DFT results

- Ni2PdPtFe2 (space group P4/mmm): EAM (force field) (remark: doubtful: it relaxed to a cell whose proportions differ from the given one's by over 8%) lowest optical phonon at the zone centre (negative if imaginary) 83.65 cm⁻¹